Computed values

- TiLi2Al (space group Fm-3m): GGA-PBEsol elastic stiffness coefficient c44 76.65 GPa, direction-averaged Drude plasma frequency 3.470 eV, orientation-averaged ρλ product 14.46 10⁻¹⁶ Ω m², ν_VRH 0.185, aggregate compressional wave velocity V_P 7.073 km s⁻¹, polycrystalline shear wave velocity 4.396 km s⁻¹
- Mo3WN4 (space group P-6m2): MACE-MPA-0 (machine-learned potential) elastic stiffness coefficient c44 195.0 GPa
- Sr2RbAsBr2 (space group P-6m2): PET-OMat-S (machine-learned potential) elastic stiffness coefficient c44 11.26 GPa, ν_VRH 0.275, aggregate compressional wave velocity V_P 3.158 km s⁻¹, polycrystalline shear wave velocity 1.759 km s⁻¹, Debye temperature Θ_D from the average sound velocity 175.8 K
- GaIn2P2As (space group P3m1): BLYP elastic stiffness coefficient c44 27.07 GPa, ν_VRH 0.237, Vickers hardness H_V from an empirical formula 4.570 GPa, aggregate compressional wave velocity V_P 4.461 km s⁻¹, polycrystalline shear wave velocity 2.620 km s⁻¹, Debye temperature Θ_D from the average sound velocity 286.9 K